Simulation summary

TaLaO4 (#65) by WC -> formation energy -3.19 eV per atom
Pd2LaSi3 (#191), using the LaPd2Ga3 cell parameters by PBE -> density of states within about 0.2 eV of the Fermi level 0.434 states/eV per atom